DFT results

With HSE06+D3(BJ), we obtain for 2H-NbSe2 [P63/mmc] (+3% biaxial strain in the (0001) plane) a computed E_gap of 0.00 eV. In the lab, unstrained NbSe2 (2H, P63/mmc) shows a band gap of 0 eV (a metal, no gap).